- Ta4Nb2MnFe6H3 in R32: r²SCAN formation energy -0.06 eV per atom
- Li2WTcO6 in R3: r2SCAN+U formation energy -2.10 eV per atom
- CuGaP in P-3m1: r2SCAN+rVV10 formation energy -0.12 eV per atom
- AgBi2TaS6 in Pmc21: r2SCAN+rVV10 formation energy -0.56 eV per atom